Simulation summary

compound, symmetry, case, method, remark, result
YNi2Cu4, "I4/mmm, #139", -, LDA, -, density of states N(E) averaged over approximately EF ± 0.2 eV 0.504 states/eV per atom
(100)-oriented Pd3Ni surface, "I4/mmm, #139", 3.8 Å slab, HSE03, "doubtful: the cells may be in different spin or electronic states, so their differences needn't come from the stated change", density of states N(E) averaged over approximately EF ± 0.2 eV 0.292 states/eV per atom; spin polarization near the Fermi level 2.86 %; maximum local spin moment 1.584 μ_B
Mo4ReS9Te, "Cm, #8", "atomically thin sheet, 1-layer", r²SCAN+D3(BJ), -, density of states N(E) averaged over approximately EF ± 0.2 eV 0.286 states/eV per atom; spin polarization near the Fermi level 6.74 %; maximum local spin moment 0.430 μ_B
La2RhPdGe4, "Amm2, #38", -, HSE06, -, density of states N(E) averaged over approximately EF ± 0.2 eV 0.387 states/eV per atom
(001)-oriented AuSn2 surface, "C2/c, #15", 4.3 Å slab, HSE06, -, density of states N(E) averaged over approximately EF ± 0.2 eV 0.363 states/eV per atom
(101)-oriented Ba3Ti2O6 surface, "I4/mmm, #139", 7.8 Å slab, HSEsol, -, density of states N(E) averaged over approximately EF ± 0.2 eV 0.451 states/eV per atom
Hf5Ru4Co, "P4/mmm, #123", -, HSE06, -, density of states N(E) averaged over approximately EF ± 0.2 eV 0.242 states/eV per atom
(001)-oriented ZrMoGe surface, "Pnma, #62", 12.4 Å slab, r²SCAN+SOC, -, density of states N(E) averaged over approximately EF ± 0.2 eV 0.575 states/eV per atom